Computed values

* aluminum(III) oxide (#167), corundum-type structure, in tension along [2-1-10], other stresses relaxed: DFT (r2SCAN) distance between the Al-O neighbours that the load stretches most (at 0% tensile strain) 1.855 Å, distance between the Al-O neighbours that the load stretches most (at 1% tensile strain) 1.867 Å, distance between the Al-O neighbours that the load stretches most (at 2.5% tensile strain) 1.886 Å, distance between the Al-O neighbours that the load stretches most (at 5% tensile strain) 1.921 Å, distance between the Al-O neighbours that the load stretches most (at 7.5% tensile strain) 1.962 Å, distance between the Al-O neighbours that the load stretches most (at 10% tensile strain) 2.009 Å